Computed values

We ran PBEsol (partly with r2SCAN force constants) + T-matrix and Boltzmann transport on Nb$_{Ga}$ in rhombohedral ZnInGaO$_4$ (indium gallium zinc oxide) (space group R3m, #160) (modeled as ordered, q = +2 defects at 1E20/cm³, 300 K, single-mode relaxation-time approximation, no phonon scattering by electrons or holes) (remark: the same calculation in r2SCAN missed its lab check on dopants that give free carriers; the defect's scattering is probably a little low; the real, disordered material conducts heat much less well) and found that its phonon MFP Λ at κ$_{cum}$/κ$_L$ = 50% is 200 nm.